DFT results

1. NaSrInF6 (space group P312), on the lattice of NaSrGaF6: HSE06+BSE electron–hole binding energy of the lowest direct excitonic state 2.185 eV, lowest bright exciton energy 5.987 eV, RI at 589 nm (incl. excitons) 1.520
2. CdZn₅SSe₅ (space group Cm, #8): DFT-PBEsol d_min(S–first shell) 2.317 Å, longest center-to-vertex distance in the S coordination polyhedron 2.367 Å
3. CrSn₄ (space group Im-3m, #229): DFT-HSE06 B_0 50 GPa
4. NbCd₃ (space group Pm-3m, #221): mBEEF electronic density of states near the Fermi level (within about 0.2 eV) 0.418 states/eV per atom, mean magnitude of the group velocity on the Fermi surface 4.879 10⁵ m/s
5. Sb₄Se₄TeS (space group P2/m, #10), under biaxial strain of -1.5% in the (001) plane: DFT (LDA) calculated electronic band gap 0.00 eV
6. Ta5Ru (space group C2/m), -3% uniaxial strain along [010]: DFT-r2SCAN (remark: without LO-TO splitting) ω_max(Γ) 204 cm^-1
7. pyrite-type magnesium fluoride: DFT-r2SCAN calculated minimum vertical band gap 8.070 eV; vs observed: MgF2 (P42/mnm): band gap = 12.0 eV
8. HgGaF4 (space group P-1): r2SCAN+D3(BJ) formation energy per atom -2.33 eV per atom